Relaxed structures from a DFT study of these cases:
- Mo(CO)6 adsorbed on a full inhibitor layer of trimethoxy(phenyl)silane (bound by SiPh(OMe)3 + H* → SiC8H11O2* + CH4O; 1.8 per nm²) on amorphous Al2O3 with 7.2 OH per nm²
- the reaction [C8H11O2Si]* + Mo(CO)6 → [C8H11O2Si]Mo(CO)5* + CO at a full inhibitor layer of trimethoxy(phenyl)silane (bound by SiPh(OMe)3 + H* → SiC8H11O2* + CH4O; 1.8 per nm²) on amorphous Al2O3 with 7.2 OH per nm²
- the reaction Mo(CO)6 → Mo(CO)5* + CO at a full inhibitor layer of trimethoxy(phenyl)silane (bound by SiPh(OMe)3 + H* → SiC8H11O2* + CH4O; 1.8 per nm²) on amorphous Al2O3 with 7.2 OH per nm²
- Mo(CO)6 adsorbed on a full inhibitor layer of trimethoxy(phenyl)silane (bound by SiPh(OMe)3 + H* → SiC8H11O2* + CH4O; 1.8 per nm²), less one molecule per cell, on amorphous Al2O3 with 7.2 OH per nm²
- the reaction Mo(CO)6 → Mo(CO)5* + CO at a full inhibitor layer of trimethoxy(phenyl)silane (bound by SiPh(OMe)3 + H* → SiC8H11O2* + CH4O; 1.8 per nm²), less one molecule per cell, on amorphous Al2O3 with 7.2 OH per nm²
- the reaction [C8H11O2Si]* + Mo(CO)6 → [C8H11O2Si]Mo(CO)5* + CO at a full inhibitor layer of trimethoxy(phenyl)silane (bound by SiPh(OMe)3 + H* → SiC8H11O2* + CH4O; 1.8 per nm²), less one molecule per cell, on amorphous Al2O3 with 7.2 OH per nm²

They can include metastable forms and reference structures, such as a clean host or a free molecule. Learned potentials proposed many of the starting structures, and made any amorphous part.

A slab (Al36C14H24MoO69Si), relaxed in r2SCAN+rVV10 with the first 52 atoms held:
145
Lattice="10.3634 0 0 -0.0736 10.699 0 0 0 30" pbc="T T F"
H 0.559 4.656 6
H 9.607 0.713 6.199
H 5.632 10.403 6.731
O 0.467 5.129 6.829
O 9.748 10.666 6.761
H 9.216 6.821 7.071
O 5.081 10.394 7.52
H 5.85 3.325 7.611
H 1.074 0.032 7.696
O 8.667 6.339 7.703
O 9.895 2.857 7.856
O 7.309 9.059 7.923
O 7.394 1.112 8.008
O 5.21 2.731 8.013
O 2.407 3.369 8.13
Al 9.449 4.684 8.081
Al 1.776 5.05 8.104
O 2.843 6.349 8.106
Al 8.641 10.293 8.097
O 1.708 0.529 8.281
Al 1.059 2.227 8.485
Al 5.694 1.061 8.626
O 7.882 4.029 8.639
O 9.609 8.793 8.656
Al 8.473 2.212 8.85
Al 5.698 9.097 8.78
Al 8.071 7.672 8.858
O 3.776 9.044 9.201
Al 3.864 3.176 9.336
O 0.419 4.942 9.326
O 9.387 0.712 9.424
Al 3.141 7.388 9.432
O 4.031 1.361 9.509
O 6.329 7.542 9.528
Al 2.936 10.63 9.5
O 5.972 10.427 9.972
Al 6.879 4.149 10.114
O 0.801 2.328 10.245
O 5.134 4.168 10.174
Al 10.305 8.272 10.16
O 1.593 7.613 10.329
O 9.011 7.104 10.36
O 7.605 2.534 10.503
O 2.728 4.054 10.619
Al 0.226 0.58 10.739
O 4.096 6.629 10.674
Al 0.954 4.024 10.781
O 1.936 10.629 10.955
O 7.274 5.504 11.122
Al 5.875 6.843 11.183
O 9.971 9.604 11.252
Al 4.009 4.947 11.604
Al 5.885 10.116 11.64
Al 8.889 5.937 11.708
O 10.043 4.542 11.944
Al 8.021 1.813 12.087
Al 1.996 7.264 12.081
O 9.745 1.319 12.214
O 6.371 8.452 12.204
O 4.392 10.534 12.502
O 6.88 0.557 12.582
O 2.481 5.647 12.57
O 5.232 5.974 12.618
O 0.27 7.409 12.646
Al 2.558 10.392 12.687
O 4.521 3.558 12.759
Al 10.102 9.114 12.892
O 2.734 8.534 13.067
O 7.666 3.121 13.19
O 2.32 1.415 13.349
O 8.593 5.913 13.522
O 0.882 10.218 13.53
Al 0.4 1.195 13.715
Al 3.509 2.584 13.836
Al 6.027 3.339 13.766
Al 9.624 4.344 13.8
Al 7.072 8.505 13.888
O 8.819 8.597 13.933
Al 5.392 0.236 14.028
O 0.291 2.912 14.319
Al 2.259 5.357 14.314
Al 5.134 6.145 14.322
Al 9.956 7.016 14.428
O 5.095 1.908 14.488
O 0.535 5.486 14.512
H 1.226 3.256 14.62
O 2.628 3.738 14.797
O 6.486 7.152 14.827
O 6.66 10.004 14.813
O 9.425 0.915 14.948
O 6.041 4.71 14.889
O 3.494 6.572 14.876
Al 2.843 8.322 14.942
O 3.954 9.923 14.913
Al 7.625 5.633 15.175
O 0.982 8.024 15.152
O 8.65 4.131 15.375
Al 8.084 10.641 15.702
Al 9.193 2.51 15.877
O 8.896 6.766 15.927
H 3.993 10.11 15.863
H 0.826 8.238 16.082
H 8.62 7.63 16.309
O 7.694 1.539 16.463
O 2.918 8.493 16.724
O 8.588 9.382 16.786
H 2.272 1.364 16.925
H 6.978 1.754 17.07
H 3.549 3.462 17.053
O 10.262 2.564 17.238
H 0.639 3.169 17.178
H 9.451 9.494 17.205
O 6.891 5.564 17.407
C 3.203 1.389 17.489
C 3.907 2.584 17.578
O 0.879 5.537 17.668
C 3.653 0.228 18.139
Si 2.638 9.319 18.051
O 1.006 9.624 18.081
C 5.077 2.641 18.329
C 7.602 5.469 18.312
H 5.612 3.578 18.417
C 0.043 5.496 18.442
H 3.179 6.555 18.774
C 4.847 0.304 18.869
H 0.857 0.826 18.91
C 5.551 1.499 18.97
H 9.762 10.444 19.073
C 0.485 10.494 19.102
O 3.119 8.538 19.402
H 5.138 10.121 19.383
H 6.459 1.538 19.562
C 2.924 7.158 19.651
C 8.943 3.32 19.842
Mo 8.893 5.385 19.849
H 1.883 6.958 19.924
O 8.906 2.186 19.952
C 8.709 7.422 20.018
H 0.829 10.178 20.091
O 8.529 8.539 20.165
H 3.561 6.867 20.487
C 7.356 5.229 21.197
C 10.306 5.389 21.367
O 6.484 5.135 21.928
O 0.727 5.398 22.194

A slab (Al36C14H24MoO69Si), relaxed in r2SCAN+rVV10 with the first 52 atoms held:
145
Lattice="10.3634 0 0 -0.0736 10.699 0 0 0 30" pbc="T T F"
H 0.559 4.656 6
H 9.607 0.713 6.199
H 5.632 10.403 6.731
O 0.467 5.129 6.829
O 9.748 10.666 6.761
H 9.216 6.821 7.071
O 5.081 10.394 7.52
H 5.85 3.325 7.611
H 1.074 0.032 7.696
O 8.667 6.339 7.703
O 9.895 2.857 7.856
O 7.309 9.059 7.923
O 7.394 1.112 8.008
O 5.21 2.731 8.013
O 2.407 3.369 8.13
Al 9.449 4.684 8.081
Al 1.776 5.05 8.104
O 2.843 6.349 8.106
Al 8.641 10.293 8.097
O 1.708 0.529 8.281
Al 1.059 2.227 8.485
Al 5.694 1.061 8.626
O 7.882 4.029 8.639
O 9.609 8.793 8.656
Al 8.473 2.212 8.85
Al 5.698 9.097 8.78
Al 8.071 7.672 8.858
O 3.776 9.044 9.201
Al 3.864 3.176 9.336
O 0.419 4.942 9.326
O 9.387 0.712 9.424
Al 3.141 7.388 9.432
O 4.031 1.361 9.509
O 6.329 7.542 9.528
Al 2.936 10.63 9.5
O 5.972 10.427 9.972
Al 6.879 4.149 10.114
O 0.801 2.328 10.245
O 5.134 4.168 10.174
Al 10.305 8.272 10.16
O 1.593 7.613 10.329
O 9.011 7.104 10.36
O 7.605 2.534 10.503
O 2.728 4.054 10.619
Al 0.226 0.58 10.739
O 4.096 6.629 10.674
Al 0.954 4.024 10.781
O 1.936 10.629 10.955
O 7.274 5.504 11.122
Al 5.875 6.843 11.183
O 9.971 9.604 11.252
Al 4.009 4.947 11.604
Al 5.886 10.116 11.64
Al 8.89 5.937 11.707
O 10.043 4.541 11.944
Al 8.023 1.813 12.086
Al 1.996 7.261 12.078
O 9.746 1.319 12.217
O 6.37 8.453 12.204
O 4.394 10.536 12.504
O 6.881 0.557 12.582
O 2.483 5.646 12.575
O 5.232 5.976 12.618
O 0.268 7.405 12.64
Al 2.56 10.396 12.683
O 4.522 3.557 12.757
Al 10.106 9.112 12.892
O 2.732 8.536 13.059
O 7.668 3.123 13.187
O 2.323 1.418 13.351
O 8.593 5.912 13.521
O 0.885 10.22 13.528
Al 0.405 1.197 13.718
Al 3.511 2.587 13.84
Al 6.028 3.34 13.763
Al 9.623 4.341 13.8
Al 7.072 8.504 13.888
O 8.819 8.597 13.928
Al 5.396 0.237 14.028
O 0.298 2.914 14.32
Al 2.262 5.357 14.321
Al 5.133 6.147 14.322
Al 9.951 7.009 14.419
O 5.098 1.909 14.489
O 0.535 5.482 14.515
H 1.227 3.257 14.628
O 2.642 3.742 14.81
O 6.486 7.153 14.829
O 6.666 10.006 14.812
O 6.039 4.711 14.886
O 3.494 6.581 14.88
Al 2.834 8.329 14.928
O 3.963 9.917 14.913
O 9.44 0.919 14.961
O 0.973 8.023 15.13
Al 7.623 5.629 15.18
O 8.648 4.128 15.372
Al 8.093 10.639 15.699
Al 9.197 2.514 15.891
O 8.896 6.765 15.923
H 3.989 10.098 15.864
H 0.817 8.237 16.059
H 8.624 7.634 16.301
O 7.702 1.533 16.467
O 2.869 8.528 16.708
O 8.597 9.376 16.78
H 2.35 1.344 17.011
H 6.981 1.743 17.071
H 3.761 3.354 17.127
H 0.588 3.257 17.222
H 9.455 9.492 17.21
O 10.254 2.601 17.259
O 6.894 5.539 17.392
C 3.278 1.311 17.578
C 4.061 2.457 17.658
O 0.954 5.856 17.785
Si 2.555 9.266 18.076
O 0.953 9.681 18.099
C 3.647 0.127 18.239
C 7.605 5.565 18.303
C 5.232 2.441 18.413
H 3.698 6.684 18.352
H 5.832 3.342 18.495
C 0.072 5.821 18.506
H 9.83 0.021 18.95
C 4.838 0.133 18.977
C 5.625 1.276 19.068
C 0.447 10.527 19.145
H 1.041 0.786 19.151
C 3.704 7.165 19.334
O 2.845 8.295 19.359
H 5.074 9.935 19.504
H 4.732 7.457 19.578
H 6.538 1.26 19.653
Mo 8.866 5.696 19.855
C 8.494 7.717 19.874
O 8.187 8.813 19.945
C 9.045 3.639 19.973
O 9.057 2.511 20.132
H 3.361 6.453 20.087
H 0.552 10.036 20.116
C 7.311 5.51 21.177
C 10.26 5.942 21.376
O 6.429 5.399 21.894
O 0.674 6.097 22.194

A slab (Al36C8H24O63Si), relaxed in r2SCAN+rVV10 with the first 52 atoms held:
132
Lattice="10.3634 0 0 -0.0736 10.699 0 0 0 27.5" pbc="T T F"
H 0.559 4.656 6
H 9.607 0.713 6.199
H 5.632 10.403 6.731
O 0.467 5.129 6.829
O 9.748 10.666 6.761
H 9.216 6.821 7.071
O 5.081 10.394 7.52
H 5.85 3.325 7.611
H 1.074 0.032 7.696
O 8.667 6.339 7.703
O 9.895 2.857 7.856
O 7.309 9.059 7.923
O 7.394 1.112 8.008
O 5.21 2.731 8.013
O 2.407 3.369 8.13
Al 9.449 4.684 8.081
Al 1.776 5.05 8.104
O 2.843 6.349 8.106
Al 8.641 10.293 8.097
O 1.708 0.529 8.281
Al 1.059 2.227 8.485
Al 5.694 1.061 8.626
O 7.882 4.029 8.639
O 9.609 8.793 8.656
Al 8.473 2.212 8.85
Al 5.698 9.097 8.78
Al 8.071 7.672 8.858
O 3.776 9.044 9.201
Al 3.864 3.176 9.336
O 0.419 4.942 9.326
O 9.387 0.712 9.424
Al 3.141 7.388 9.432
O 4.031 1.361 9.509
O 6.329 7.542 9.528
Al 2.936 10.63 9.5
O 5.972 10.427 9.972
Al 6.879 4.149 10.114
O 0.801 2.328 10.245
O 5.134 4.168 10.174
Al 10.305 8.272 10.16
O 1.593 7.613 10.329
O 9.011 7.104 10.36
O 7.605 2.534 10.503
O 2.728 4.054 10.619
Al 0.226 0.58 10.739
O 4.096 6.629 10.674
Al 0.954 4.024 10.781
O 1.936 10.629 10.955
O 7.274 5.504 11.122
Al 5.875 6.843 11.183
O 9.971 9.604 11.252
Al 4.009 4.947 11.604
Al 5.883 10.116 11.638
Al 8.893 5.934 11.699
O 10.052 4.546 11.949
Al 8.012 1.816 12.089
Al 1.991 7.267 12.083
O 9.739 1.323 12.216
O 6.367 8.449 12.193
O 4.387 10.533 12.496
O 6.879 0.552 12.58
O 2.479 5.65 12.57
O 5.234 5.971 12.622
O 0.269 7.413 12.653
Al 2.553 10.397 12.689
O 4.513 3.567 12.771
Al 10.101 9.116 12.893
O 2.727 8.537 13.069
O 7.631 3.12 13.185
O 2.314 1.421 13.342
O 8.607 5.919 13.508
O 0.877 10.225 13.53
Al 0.398 1.203 13.717
Al 3.496 2.589 13.842
Al 6.01 3.337 13.785
Al 9.667 4.359 13.806
Al 7.064 8.507 13.874
O 8.812 8.599 13.933
Al 5.371 0.238 14.026
O 0.303 2.92 14.316
Al 2.264 5.363 14.315
Al 5.122 6.149 14.326
Al 9.948 7.034 14.45
O 5.076 1.908 14.494
O 0.542 5.51 14.533
H 1.231 3.254 14.648
O 2.633 3.75 14.804
O 6.485 7.147 14.806
O 6.633 9.992 14.794
O 6.038 4.719 14.922
O 3.486 6.585 14.877
Al 2.826 8.336 14.943
O 3.918 9.952 14.906
O 9.426 0.921 14.957
Al 7.635 5.631 15.093
O 0.957 8.052 15.164
O 8.65 4.137 15.346
Al 8.055 10.646 15.672
Al 9.143 2.511 15.871
O 8.847 6.741 15.937
H 3.931 10.155 15.853
H 0.781 8.346 16.07
H 8.562 7.598 16.327
O 7.603 1.552 16.358
O 2.916 8.513 16.716
O 8.543 9.396 16.767
H 6.889 1.754 16.972
H 2.107 1.413 17.141
H 3.438 3.47 17.18
H 9.413 9.497 17.172
O 10.167 2.527 17.259
C 3.091 1.397 17.605
C 3.829 2.575 17.649
H 0.157 3.365 17.558
Si 2.565 9.312 18.044
O 0.934 9.617 17.984
C 3.583 0.213 18.176
C 5.068 2.596 18.281
H 5.635 3.52 18.331
H 0.133 0.653 18.711
C 4.842 0.25 18.794
C 5.574 1.431 18.856
H 3.149 6.464 18.898
C 0.327 10.354 19.064
H 5.167 10.048 19.247
H 1.484 6.971 19.264
H 6.535 1.446 19.361
O 2.933 8.47 19.394
H 9.794 9.821 19.387
C 2.537 7.112 19.533
H 1.007 10.434 19.915
H 2.673 6.823 20.575

A slab (Al36C8H24O63Si), relaxed in r2SCAN+rVV10 with the first 52 atoms held:
132
Lattice="10.3634 0 0 -0.0736 10.699 0 0 0 27.5" pbc="T T F"
H 0.559 4.656 6
H 9.607 0.713 6.199
H 5.632 10.403 6.731
O 0.467 5.129 6.829
O 9.748 10.666 6.761
H 9.216 6.821 7.071
O 5.081 10.394 7.52
H 5.85 3.325 7.611
H 1.074 0.032 7.696
O 8.667 6.339 7.703
O 9.895 2.857 7.856
O 7.309 9.059 7.923
O 7.394 1.112 8.008
O 5.21 2.731 8.013
O 2.407 3.369 8.13
Al 9.449 4.684 8.081
Al 1.776 5.05 8.104
O 2.843 6.349 8.106
Al 8.641 10.293 8.097
O 1.708 0.529 8.281
Al 1.059 2.227 8.485
Al 5.694 1.061 8.626
O 7.882 4.029 8.639
O 9.609 8.793 8.656
Al 8.473 2.212 8.85
Al 5.698 9.097 8.78
Al 8.071 7.672 8.858
O 3.776 9.044 9.201
Al 3.864 3.176 9.336
O 0.419 4.942 9.326
O 9.387 0.712 9.424
Al 3.141 7.388 9.432
O 4.031 1.361 9.509
O 6.329 7.542 9.528
Al 2.936 10.63 9.5
O 5.972 10.427 9.972
Al 6.879 4.149 10.114
O 0.801 2.328 10.245
O 5.134 4.168 10.174
Al 10.305 8.272 10.16
O 1.593 7.613 10.329
O 9.011 7.104 10.36
O 7.605 2.534 10.503
O 2.728 4.054 10.619
Al 0.226 0.58 10.739
O 4.096 6.629 10.674
Al 0.954 4.024 10.781
O 1.936 10.629 10.955
O 7.274 5.504 11.122
Al 5.875 6.843 11.183
O 9.971 9.604 11.252
Al 4.009 4.947 11.604
Al 5.883 10.116 11.638
Al 8.893 5.933 11.699
O 10.051 4.541 11.949
Al 8.013 1.817 12.089
Al 1.99 7.266 12.082
O 9.741 1.325 12.215
O 6.367 8.45 12.196
O 4.387 10.535 12.494
O 6.878 0.552 12.582
O 2.481 5.652 12.573
O 5.234 5.972 12.623
O 0.265 7.414 12.65
Al 2.554 10.401 12.687
O 4.516 3.565 12.764
Al 10.1 9.118 12.894
O 2.724 8.54 13.064
O 7.632 3.123 13.179
O 2.313 1.424 13.339
O 8.603 5.915 13.508
O 0.877 10.225 13.533
Al 0.396 1.204 13.718
Al 3.497 2.592 13.837
Al 6.011 3.34 13.781
Al 9.664 4.351 13.807
Al 7.063 8.505 13.877
O 8.811 8.598 13.933
Al 5.376 0.241 14.021
O 0.303 2.915 14.34
Al 2.261 5.366 14.32
Al 5.121 6.15 14.328
Al 9.943 7.025 14.442
O 5.079 1.909 14.492
O 0.538 5.504 14.521
H 1.229 3.254 14.669
O 2.641 3.754 14.798
O 6.485 7.146 14.81
O 6.632 9.992 14.798
O 9.413 0.922 14.944
O 6.036 4.718 14.921
O 3.487 6.593 14.882
Al 2.823 8.343 14.934
O 3.919 9.953 14.9
Al 7.637 5.624 15.098
O 0.96 8.035 15.158
O 8.646 4.127 15.344
Al 8.054 10.65 15.67
H 3.923 10.165 15.846
Al 9.161 2.514 15.882
O 8.849 6.738 15.933
H 0.821 8.23 16.094
H 8.563 7.59 16.328
O 7.617 1.549 16.385
O 2.878 8.545 16.71
O 8.565 9.414 16.775
H 6.876 1.77 16.959
H 2.124 1.395 17.09
H 9.458 9.492 17.133
O 10.213 2.611 17.24
H 3.402 3.469 17.156
C 3.092 1.396 17.587
C 3.806 2.588 17.637
H 10.214 1.928 17.909
Si 2.576 9.319 18.062
O 0.937 9.631 18.07
C 3.583 0.226 18.19
C 5.031 2.632 18.295
H 5.58 3.566 18.35
H 3.16 6.504 18.667
C 4.825 0.291 18.838
C 5.54 1.483 18.898
H 9.668 10.4 19.052
C 0.364 10.219 19.242
H 5.149 10.102 19.319
H 6.487 1.519 19.425
H 1.595 6.887 19.414
O 2.98 8.45 19.383
H 0.931 0.468 19.484
C 2.674 7.062 19.472
H 0.459 9.549 20.1
H 3.038 6.698 20.432

A slab (Al36C14H24MoO69Si), relaxed in r2SCAN+rVV10 with the first 52 atoms held:
145
Lattice="10.3634 0 0 -0.0736 10.699 0 0 0 30" pbc="T T F"
H 0.559 4.656 6
H 9.607 0.713 6.199
H 5.632 10.403 6.731
O 0.467 5.129 6.829
O 9.748 10.666 6.761
H 9.216 6.821 7.071
O 5.081 10.394 7.52
H 5.85 3.325 7.611
H 1.074 0.032 7.696
O 8.667 6.339 7.703
O 9.895 2.857 7.856
O 7.309 9.059 7.923
O 7.394 1.112 8.008
O 5.21 2.731 8.013
O 2.407 3.369 8.13
Al 9.449 4.684 8.081
Al 1.776 5.05 8.104
O 2.843 6.349 8.106
Al 8.641 10.293 8.097
O 1.708 0.529 8.281
Al 1.059 2.227 8.485
Al 5.694 1.061 8.626
O 7.882 4.029 8.639
O 9.609 8.793 8.656
Al 8.473 2.212 8.85
Al 5.698 9.097 8.78
Al 8.071 7.672 8.858
O 3.776 9.044 9.201
Al 3.864 3.176 9.336
O 0.419 4.942 9.326
O 9.387 0.712 9.424
Al 3.141 7.388 9.432
O 4.031 1.361 9.509
O 6.329 7.542 9.528
Al 2.936 10.63 9.5
O 5.972 10.427 9.972
Al 6.879 4.149 10.114
O 0.801 2.328 10.245
O 5.134 4.168 10.174
Al 10.305 8.272 10.16
O 1.593 7.613 10.329
O 9.011 7.104 10.36
O 7.605 2.534 10.503
O 2.728 4.054 10.619
Al 0.226 0.58 10.739
O 4.096 6.629 10.674
Al 0.954 4.024 10.781
O 1.936 10.629 10.955
O 7.274 5.504 11.122
Al 5.875 6.843 11.183
O 9.971 9.604 11.252
Al 4.009 4.947 11.604
Al 5.891 10.106 11.637
Al 8.888 5.943 11.713
O 10.036 4.534 11.938
Al 8.026 1.809 12.08
Al 1.994 7.247 12.083
O 9.751 1.314 12.228
O 6.376 8.446 12.208
O 4.396 10.539 12.489
O 6.885 0.553 12.576
O 2.494 5.644 12.602
O 5.238 5.972 12.616
O 0.262 7.399 12.634
O 4.537 3.547 12.734
Al 2.566 10.384 12.671
Al 10.111 9.103 12.891
O 2.728 8.535 13.049
O 7.676 3.108 13.192
O 2.324 1.408 13.345
O 8.581 5.915 13.524
O 0.894 10.207 13.53
Al 0.426 1.187 13.717
Al 3.517 2.585 13.806
Al 6.033 3.34 13.754
Al 9.621 4.347 13.788
Al 7.08 8.486 13.895
O 8.828 8.598 13.939
Al 5.413 0.236 14.011
Al 5.143 6.15 14.318
O 0.29 2.901 14.351
Al 2.257 5.372 14.374
Al 9.941 7 14.427
O 5.098 1.906 14.476
O 0.522 5.474 14.485
H 1.229 3.259 14.641
O 2.641 3.729 14.777
O 6.68 9.999 14.795
O 6.032 4.703 14.883
O 3.516 6.61 14.875
O 6.491 7.145 14.85
Al 2.837 8.343 14.92
O 4.011 9.89 14.885
O 9.501 0.888 15.008
O 0.985 7.991 15.14
Al 7.615 5.619 15.235
O 8.652 4.121 15.353
Al 8.099 10.62 15.688
Al 9.187 2.511 15.824
H 4.06 10.012 15.845
O 8.903 6.748 15.938
H 0.834 8.16 16.081
O 7.65 1.554 16.342
H 2.871 1.015 16.433
H 8.629 7.594 16.357
O 2.865 8.648 16.691
H 3.953 3.179 16.83
O 8.576 9.392 16.802
H 6.887 1.825 16.859
C 2.175 5.469 17.151
H 9.453 9.459 17.206
O 10.14 2.711 17.299
C 3.319 1.211 17.407
O 7.016 5.257 17.396
H 0.537 2.161 17.497
C 3.932 2.442 17.624
C 7.706 4.538 18.008
Si 2.465 9.232 18.114
O 2.554 5.292 18.196
O 0.814 9.336 18.186
C 3.279 0.224 18.405
H 4.558 7.302 18.472
C 4.496 2.722 18.865
H 4.961 3.685 19.044
Mo 9.067 3.606 19.12
C 9.908 5.462 19.052
O 10.25 6.553 19.102
O 2.92 8.258 19.341
H 9.488 9.504 19.347
C 8.084 1.813 19.379
C 4.233 7.717 19.431
C 0.2 9.647 19.447
C 3.845 0.541 19.649
O 7.518 0.845 19.61
H 4.952 8.483 19.741
H 0.402 10.689 19.718
C 4.441 1.775 19.88
H 4.221 6.921 20.175
H 0.578 8.989 20.23
C 0.293 3.014 20.323
H 3.744 10.505 20.446
C 8.094 4.229 20.705
H 4.869 1.996 20.851
O 1.162 2.782 21.025
O 7.502 4.585 21.628

A slab (Al36C13H24MoO68Si), relaxed in r2SCAN+rVV10 with the first 52 atoms held:
143
Lattice="10.3634 0 0 -0.0736 10.699 0 0 0 30" pbc="T T F"
H 0.559 4.656 6
H 9.607 0.713 6.199
H 5.632 10.403 6.731
O 0.467 5.129 6.829
O 9.748 10.666 6.761
H 9.216 6.821 7.071
O 5.081 10.394 7.52
H 5.85 3.325 7.611
H 1.074 0.032 7.696
O 8.667 6.339 7.703
O 9.895 2.857 7.856
O 7.309 9.059 7.923
O 7.394 1.112 8.008
O 5.21 2.731 8.013
O 2.407 3.369 8.13
Al 9.449 4.684 8.081
Al 1.776 5.05 8.104
O 2.843 6.349 8.106
Al 8.641 10.293 8.097
O 1.708 0.529 8.281
Al 1.059 2.227 8.485
Al 5.694 1.061 8.626
O 7.882 4.029 8.639
O 9.609 8.793 8.656
Al 8.473 2.212 8.85
Al 5.698 9.097 8.78
Al 8.071 7.672 8.858
O 3.776 9.044 9.201
Al 3.864 3.176 9.336
O 0.419 4.942 9.326
O 9.387 0.712 9.424
Al 3.141 7.388 9.432
O 4.031 1.361 9.509
O 6.329 7.542 9.528
Al 2.936 10.63 9.5
O 5.972 10.427 9.972
Al 6.879 4.149 10.114
O 0.801 2.328 10.245
O 5.134 4.168 10.174
Al 10.305 8.272 10.16
O 1.593 7.613 10.329
O 9.011 7.104 10.36
O 7.605 2.534 10.503
O 2.728 4.054 10.619
Al 0.226 0.58 10.739
O 4.096 6.629 10.674
Al 0.954 4.024 10.781
O 1.936 10.629 10.955
O 7.274 5.504 11.122
Al 5.875 6.843 11.183
O 9.971 9.604 11.252
Al 4.009 4.947 11.604
Al 5.891 10.112 11.639
Al 8.885 5.941 11.715
O 10.043 4.54 11.947
Al 8.02 1.812 12.084
Al 1.993 7.261 12.078
O 9.747 1.319 12.22
O 6.371 8.445 12.201
O 4.391 10.536 12.489
O 6.884 0.554 12.578
O 2.479 5.646 12.568
O 5.234 5.974 12.621
O 0.268 7.415 12.65
Al 2.561 10.386 12.685
O 4.526 3.558 12.755
Al 10.099 9.118 12.892
O 2.734 8.529 13.059
O 7.666 3.106 13.201
O 2.311 1.419 13.335
O 8.594 5.922 13.528
O 0.887 10.213 13.533
Al 0.413 1.193 13.708
Al 3.505 2.585 13.819
Al 6.027 3.338 13.772
Al 9.631 4.36 13.8
Al 7.067 8.485 13.887
O 8.814 8.617 13.936
Al 5.371 0.234 14.024
Al 2.26 5.363 14.315
Al 5.14 6.137 14.328
O 0.279 2.9 14.36
Al 9.96 7.021 14.43
O 5.081 1.908 14.489
O 0.537 5.486 14.507
H 1.226 3.258 14.646
O 2.612 3.732 14.774
O 6.486 7.145 14.846
O 6.632 9.987 14.791
O 6.042 4.703 14.9
O 3.498 6.57 14.871
Al 2.837 8.32 14.931
O 3.918 9.957 14.885
O 9.453 0.888 14.971
Al 7.62 5.636 15.244
O 0.993 8.012 15.173
O 8.662 4.133 15.362
Al 8.056 10.629 15.665
Al 9.154 2.498 15.809
H 3.924 10.093 15.845
O 8.915 6.783 15.924
H 0.834 8.115 16.129
O 7.604 1.564 16.319
H 8.63 7.633 16.328
H 2.103 0.795 16.615
O 3.001 8.552 16.693
O 8.535 9.415 16.794
H 6.873 1.822 16.883
H 2.87 3.119 16.935
H 9.413 9.491 17.187
O 10.074 2.564 17.308
O 7.149 5.389 17.411
C 2.658 1.058 17.519
H 0.513 2.062 17.473
O 1.263 5.849 17.53
C 3.092 2.371 17.688
C 8.008 4.828 17.979
O 0.788 8.794 18.046
C 0.476 5.226 18.079
Si 2.444 8.979 18.117
H 3.926 6.595 18.214
C 2.955 0.058 18.46
C 3.84 2.706 18.813
H 4.188 3.725 18.945
H 9.436 8.027 18.883
Mo 9.484 3.978 18.988
C 0.027 8.438 19.212
C 3.735 6.868 19.256
O 3.037 8.102 19.349
C 3.7 0.428 19.585
C 8.201 2.572 19.735
H 3.143 6.08 19.728
C 4.136 1.737 19.764
H 4.686 6.96 19.783
H 0.557 7.694 19.808
H 10.204 9.322 19.827
O 7.477 1.782 20.139
C 0.603 3.269 20.271
H 3.878 10.373 20.323
C 9.05 5.262 20.411
H 4.713 1.997 20.642
O 1.344 2.971 21.086
O 8.805 6.037 21.23
